{"compound": "titanium trichloride (TiCl3)", "system": "Pb_Ti center in a sheet, 1 in 8", "method": "AM05", "E_vac − EF [eV]": 5.24}
{"compound": "ordered Mo0.25W0.75", "space_group": "I4/mmm", "system": "Nb_Mo center, under +1% of biaxial strain in the (001) plane, 25% Nb", "method": "DFT-PBEsol", "lattice parameter a [angstrom]": 4.494, "lattice constant c [angstrom]": 6.271, "mean distance between the dopant and its 8 nearest neighbours [angstrom]": 2.751, "ΔV/V (per-atom volumes) [%]": 0.428}